Compound; Space group; Method; Result
Ti4PdCu; P4/mmm; r²SCAN; "450 nm reflectance 57 %; 550 nm reflectance 63 %; 633 nm reflectance 63 %; 650 nm reflectance 63 %"
AcRu2B2 (actinium ruthenium boride); Fddd; r²SCAN; avg. Im ε_inter for λ from 800 to 2500 nm 27
C14H14O2Se; P-1; r²SCAN+rVV10; volume per atom 9.9 Å³ per atom
Y6NiSn2; P-62m; r²SCAN; "Y 4d electron count per atom (filled states) 2.0; centre of gravity of the occupied Y 4d states with respect to the Fermi energy -1.43 eV; Ni 3d electron count per atom (filled states) 8.8; centre of gravity of the occupied Ni 3d states with respect to the Fermi energy -1.83 eV; Sn 5s electron count per atom (filled states) 1.4; centre of gravity of the occupied Sn 5s states with respect to the Fermi energy -7.41 eV"
AgBiTe2; R-3m; r²SCAN+rVV10; "optical dielectric constant (real part, 633 nm) 12; Im(ε) at 633 nm 92"
LaYCo2O6 (lanthanum yttrium cobalt oxide); Pmc21; r²SCAN+U shifted to the HSE06 gap; "index of refraction for a-polarized light (589 nm) 2.54; n_b(589 nm) 2.55; refractive index n_c at 589 nm 2.56"
La3AuAl3Ge2; P-62m; r²SCAN; "lightness (L*) 79; CIELAB red-green coordinate a* -1; b* 1; chroma C* 2"
intermetallic ZrInAl2; P4/mmm; r²SCAN; ΔE_f -0.36 eV/atom